Crystal  Space group  Theory  Remark  ΔH$_{mix}$ relative to InGa$_3$P$_3$As (Amm2) and InAl$_3$P$_3$As (Amm2) [meV per atom]
Al1 As1 Ga2 In1 P3  Pm  r2SCAN+D3(BJ)  doubtful: it includes the strain energy of another functional's geometry  -0.935